First-principles data

1. Sb2SSeI2 (space group #31), Vac_S⁰, 24-atom supercell: HSE06@PBE theoretical widest gap near the Fermi level 1.892 eV, theoretical gap between filled and empty levels 1.892 eV
2. CaLaCu4Ge4 (space group C2/m), neutral Cu interstitial, 30-atom cell, from the pure elements: MACE-MPA-0 (machine-learned potential) defect formation energy 1.7 eV
3. InGa3AlBP6 (space group #1): DFT (PBEsol) theoretical band gap 1.1 eV
4. BN (space group Fmm2): rev-vdW-DF2 hole mass (harmonic mean over directions) 0.925 m_e
5. Bi4O4Cl3Br (space group #38), nanosheet, layer count 1: optB88-vdW cleavage energy 0.5 J/m²
6. dicalcium germanate (space group #14), Vac_O⁰ (site 4 of 4), supercell size: 28 atoms, reference: pure elements: DFT (PBEsol) defect formation energy 3.6 eV
7. RuRh3Al4 (space group #229): DFT (r2SCAN) energy of formation -1.1 eV per atom
8. WReS2TeSe (space group #6): PBE+D3(BJ) density 9.127 g/cm³, mean distance to the nearest neighbour 2.470 Å, lattice constant a 5.642 Å, lattice constant b 3.221 Å, lattice constant c 12.83 Å, β of the conventional cell 90.87 °
9. beta-gallium sesquioxide, (100) surface, 6.1 Å thick: PBE+D3 theoretical smallest direct gap 2.002 eV [expt.: bulk Ga2O3 (β, C2/m): smallest direct gap = 4.9 eV (ARPES)]
10. AlIn3 (space group #221): DFT (PBE) bulk modulus 39 GPa
11. Sr4Te3S (space group Pm-3m): MACE-MPA-0 (machine-learned potential) energy of formation -1.8 eV per atom
12. HfTa2C3 (space group #12), P_C (site 1 of 2), substituted fraction x = 1/15: DFT (PBEsol) (remark: doubtful: it includes the strain energy of another functional's geometry) substitution energy 1.7 eV